crystal & symmetry & theory & result \\
\hline
Sc$_4$IrIn$_3$ & Im$\bar{3}$m & r²SCAN & E$_{form}$ -0.6 eV per atom \\
Ba$_2$Zn & I4/mmm & anisotropic Eliashberg theory in r2SCAN & T$_c$ (anisotropic Eliashberg, r2SCAN, any SOC correction included) 0.7 K \\